Computed values

According to r²SCAN+rVV10, monoclinic HgPbTl2Cl4 (space group C2/m, #12) has a nearest neighbours (Pb–Cl) of 2.86 Å, a nearest neighbours (Tl–Cl) of 3.06 Å and a nearest neighbours (Tl–Hg) of 3.33 Å.

According to DFT-r2SCAN, tetragonal In3MgSr (space group I-4m2, #119) has a nearest neighbours (In–In) of 2.81 Å, a nearest neighbours (Mg–In) of 2.93 Å and a nearest neighbours (Sr–In) of 3.61 Å.

According to DFT-r2SCAN, SrMg2In3 (space group P63/mmc) has a nearest neighbours (Mg–In) of 3.05 Å and a nearest neighbours (Sr–In) of 3.38 Å.

At the r²SCAN+rVV10 level, monoclinic Sc2Ag3YTe6 (space group C2/m, #12) shows a nearest neighbours (Ag–Te) of 2.93 Å, a nearest neighbours (Sc–Te) of 2.94 Å and a nearest neighbours (Y–Te) of 3.07 Å.

According to DFT-r2SCAN, Li3Cd2Cl7 (space group Cmc21) has a nearest neighbours (Li–Cl) of 2.41 Å and a nearest neighbours (Cd–Cl) of 2.57 Å.

According to DFT-r2SCAN, Ru2TiAl (space group P4/mmm) has a nearest neighbours (Ru–Al) of 2.61 Å and a nearest neighbours (Ru–Ti) of 2.63 Å.

According to DFT-r2SCAN, HfRhPtAu (space group I-4m2) has a nearest neighbours (Hf–Pt) of 2.82 Å, a nearest neighbours (Hf–Rh) of 2.82 Å and a nearest neighbours (Rh–Au) of 2.82 Å.

According to DFT-r2SCAN, tumchaite (Na2ZrSi4O11·2H2O) has a nearest neighbours (H–O) of 0.97 Å, a nearest neighbours (Si–O) of 1.60 Å, a nearest neighbours (Zr–O) of 2.07 Å and a nearest neighbours (Na–O) of 2.35 Å.

According to r²SCAN+rVV10, rhombohedral AuRb8I4Cl3 (space group R-3m, #166) has a nearest neighbours (Rb–Cl) of 3.34 Å, a nearest neighbours (Rb–Au) of 3.41 Å and a nearest neighbours (Rb–I) of 3.56 Å.

At the r²SCAN+rVV10 level, rhombohedral Ta2Ba3S8 (space group R-3m, #166) shows a nearest neighbours (Ta–S) of 2.26 Å and a nearest neighbours (Ba–S) of 3.03 Å.

At the DFT-r2SCAN level, TaMnNi6 (space group P4/mmm) shows a nearest neighbours (Mn–Ni) of 2.53 Å, a nearest neighbours (Ni–Ni) of 2.53 Å and a nearest neighbours (Ta–Ni) of 2.55 Å.

According to DFT-r2SCAN, tetragonal Ni5GeSb (space group P4/mmm, #123) has a nearest neighbours (Ni–Ge) of 2.34 Å, a nearest neighbours (Ni–Ni) of 2.59 Å and a nearest neighbours (Ni–Sb) of 2.59 Å.

At the DFT-r2SCAN level, Rh2PdSb (space group P4/mmm) shows a nearest neighbours (Rh–Pd) of 2.77 Å and a nearest neighbours (Rh–Sb) of 2.77 Å.

At the DFT-r2SCAN level, monoclinic Co4Ho5Si14 (space group P2_1/c, #14) shows a nearest neighbours (Co–Si) of 2.27 Å, a nearest neighbours (Si–Si) of 2.39 Å and a nearest neighbours (Ho–Si) of 2.88 Å.

According to DFT-r2SCAN, rhombohedral Ni6Ti7 (space group R-3m, #166) has a nearest neighbours (Ni–Ni) of 2.38 Å and a nearest neighbours (Ti–Ni) of 2.46 Å.

According to DFT-r2SCAN, tetragonal CrGaPdO6 (space group P4_2nm, #102) has a nearest neighbours (Cr–O) of 1.86 Å, a nearest neighbours (Ga–O) of 1.95 Å and a nearest neighbours (Pd–O) of 1.97 Å.